## orthorhombic Y2Ir4RhB4 [Fmmm], C_{B} center, dopant: C, 25%
hybrid DFT (HSE06) results
remark: doubtful: the average over energy may be far from the value at the Fermi level itself, and can even change the other way
density of electronic states g(E) within roughly 0.4 eV on either side of the Fermi level: 0.236 states/eV per atom

## tetragonal Fe2CoRu5Ga8 [I4/mmm]
BEEF-vdW results
remark: doubtful: it includes the strain energy of another functional's geometry
FeCo3Ga4–FeRu3Ga4 mixing energy (P4/mmm endmembers as reference): -4.244 meV per atom

## Ba2NH [P-3m1]
PET-OMAD-S (machine-learned potential) results
K0: 29 GPa

## CdSiAs2 [P-4m2]
r²SCAN+D4 results
density of electronic states g(E) within roughly 0.4 eV on either side of the Fermi level: 0.108 states/eV per atom

## tetragonal YAg2Al2 [P4/nmm]
hybrid DFT (HSE06) results
density of electronic states g(E) within roughly 0.2 eV on either side of the Fermi level: 0.362 states/eV per atom

## tetragonal ZrTi4Co [P4/mmm], (110) facet, 6.3 Å thick film
EAM (force field) results
surface energy σ: 1.50 J/m2

## tetragonal HfTi2C2N [I4mm], (110) facet, 8.8 Å thick film
MS-PBEl results
workfunction: 3.38 eV

## tetragonal V5CrPd2 [P-4m2]
rev-vdW-DF2 results
remark: doubtful
ΔHf: -0.08 eV atom⁻¹

## V4NiGa [Cmmm], (010) surface, 12.4 Å film
DFT (r2SCAN) results
density of electronic states g(E) within roughly 0.2 eV on either side of the Fermi level: 1.057 states/eV per atom

## rhombohedral CrNbCN [R3m], (11-20) facet, 7.6 Å thick film
DFT (PBEsol) results
magnetization M: 0.06 μ_B/atom

## orthorhombic YbBr2 [Pbcn], (110) facet, 10.1 Å thick film
HSE12s results
EA: 2.51 eV

## orthorhombic ordered RuCl2.5I0.5 [Amm2], Va_{Ru}× center, relative to the pure elements, supercell of 32 atoms
rVV10 results
energy of formation: 1.32 eV

## TiV2Sb [P42/mmc], neutral V vacancy, 32-atom cell, from the pure elements
PET-OMAD-S (machine-learned potential) results
energy of formation: 1.87 eV

## triclinic In5AlP4Sb2 [P1], As_{P} center (site 2 of 4), sublattice concentration 1/8
PBE0 results
theoretical widest gap in the density of states around EF: 1.123 eV
theoretical highest occupied to lowest unoccupied eigenvalue gap: 1.123 eV

## Y4InSe2S [I4/mmm]
hybrid DFT (HSE06) results
K0: 74 GPa

## Ca2Ag2Al3 [C2/m], Pd substituting for Ag, 1 in 12
r²SCAN+SOC results
density of electronic states g(E) within roughly 0.4 eV on either side of the Fermi level: 0.448 states/eV per atom